{"compound": "HfZrSn2S8", "space_group": "C2/m", "system": "-0.5% uniaxial strain along [010]", "method": "GGA-PBEsol", "remark": "doubtful: the gap is so narrow that the bands may be inverted", "directionally averaged hole effective mass (harmonic mean) [mₑ]": 0.621}
{"compound": "Sc3Al2BN6", "space_group": "Cm", "method": "GGA-PBEsol", "directionally averaged hole effective mass (harmonic mean) [mₑ]": 1.266}
{"compound": "YSc2N3", "space_group": "C2/m", "method": "r²SCAN", "directionally averaged hole effective mass (harmonic mean) [mₑ]": 0.365}
{"compound": "Be3CdS2Se2", "space_group": "R3m", "method": "GGA-PBE", "directionally averaged hole effective mass (harmonic mean) [mₑ]": 0.487}